First-principles data

Task: estimate the r²SCAN result for the (100) surface of Cu₄Ge [No. 87].
Answer: surface energy 1.45 J/m2

Task: estimate the r²SCAN result for the (211) surface of Ag16HgZn7Si8Se32 [I-4].
Answer: surface energy 0.39 J/m2

Task: estimate the r²SCAN result for the (100) surface of Ag₂Lu₂Sn [No. 127].
Answer: surface energy 1.13 J/m2

Task: estimate the r²SCAN result for the (012̄) surface of Ga₃₁O₄₈Tl [No. 1].
Answer: surface energy 1.31 J/m2

Task: estimate the r²SCAN+U result for the (101̄4) surface of Bi₂FeNaO₆ [No. 146].
Answer: surface energy 0.74 J/m2

Q: What does r²SCAN give for the (11̄0) surface of LaMo₆S₄Se₄ [No. 1]?
A: The surface energy is 0.57 J/m2.

Q: What does r²SCAN+rVV10 give for the (10-1) surface of Si24TeSe47 [P1]?
A: The surface energy is 0.12 J/m2.

Q: What does r²SCAN+rVV10 give for the (011̄5) surface of Pb₃SnTe₄ [No. 166]?
A: The surface energy is 0.38 J/m2.

Task: estimate the GGA-PBEsol result for the (111) surface of Heusler InMgNi₂ (no spin).
Answer: surface energy 1.57 J/m2

Task: estimate the r²SCAN result for the (100) surface of AlPd [No. 198].
Answer: surface energy 1.52 J/m2

Task: estimate the r²SCAN result for the (112̄0) surface of Co₄GaGe₃ [No. 146].
Answer: surface energy 1.40 J/m2

Q: What does r²SCAN give for the (010) surface of S₂Sc₃Si [No. 71]?
A: The surface energy is 0.75 J/m2.